{"formula": "SrB2O3F2", "sg": "No. 4", "xc": "G0W0 with the Bethe-Salpeter equation (from r2SCAN)", "remark": "estimated for the indirect exciton, with the direct one at 10.43 eV", "calculated optical gap by G0W0 and the Bethe-Salpeter equation [eV]": 9.85}
{"formula": "Mg3NF3", "sg": "No. 221", "xc": "HSE06", "calculated least direct gap [eV]": 5.36}
{"formula": "CaGdCrO4", "sg": "No. 39", "xc": "r2SCAN", "magnetic moment [μB/atom]": 0.0}
{"formula": "La2SbAsTe", "sg": "No. 129", "xc": "r2SCAN", "density [g/cm³]": 6.34, "energy above competing phases [meV/atom]": 75, "cohesive energy [eV/atom]": 4.66, "states at Fermi level [per eV per atom]": 0.187}
{"formula": "Ti3Rh2In3", "sg": "P-62m", "xc": "r2SCAN", "magnetic moment [μB/atom]": 0.0}
{"formula": "Ca2HfO4", "sg": "No. 14", "xc": "r2SCAN+rVV10", "magnetic moment [μB/atom]": 0.0}
{"formula": "Ta5OsSi3", "sg": "P63/mcm", "xc": "r2SCAN", "largest atomic moment [μB]": 0.46, "magnetisation [T]": 0.00, "size of the spin polarisation at Fermi level [%]": 0.0, "lead of parallel spins over the best other order [meV per magnetic atom]": -2}
{"formula": "AgLaF4", "sg": "No. 140", "xc": "r2SCAN", "volume [Å³/atom]": 16}
{"formula": "Mn3Ni4Al", "sg": "No. 229", "xc": "r2SCAN", "volume [Å³/atom]": 12}
{"formula": "Co2Ni4B3", "sg": "No. 140", "case": "without spin polarization", "xc": "r2SCAN", "density [g/cm³]": 8.39, "cohesive energy [eV/atom]": 5.38, "states at Fermi level [per eV per atom]": 1.01}
{"formula": "CsTl4F5", "sg": "No. 166", "xc": "r2SCAN", "magnetic moment [μB/atom]": 0.0}
{"formula": "Tl4GaCl5", "sg": "No. 166", "xc": "PBE", "volume [Å³/atom]": 33}